When the point defect Ba_{Hf} in HfBa2O4 (I4/mmm, No. 139) (in the growth environment that most promotes this defect) is calculated with r2SCAN with HSE06 band edges (remark: further charges may be stable), the defect formation energy at mid-gap is 2.26 eV.